DFT results

At the r2SCAN meta-GGA level, an O atom (bonded to 2 In and 1 Ga; 3.86 Å from the defect) at interstitial H (charge -1; as a hydroxyl; nearest metals Zn at 2.3 Å, In at 2.5 Å, In at 2.6 Å, In at 2.7 Å and In at 2.9 Å) in amorphous InGaZnO4 (cooled at 270 K/ps) (remark: such values missed their lab check; a learned potential made the glass; metals trap two of the electrons, and in HSE06 such forms are almost never as stable as charge +1) shows an electric quadrupole coupling constant C_Q of the O-17 nucleus of 4.89 MHz and a quadrupolar asymmetry parameter η$_Q$ of 0.75.